Simulation summary

At the PBE level, ScInN2 [Pmmn] (remark: doubtful: it includes the strain energy of another functional's geometry) shows a formation energy of -0.75 eV/atom. According to PET-MAD-S 1.6 (machine-learned potential), ZrSb [P213] has a formation energy of -0.82 eV/atom.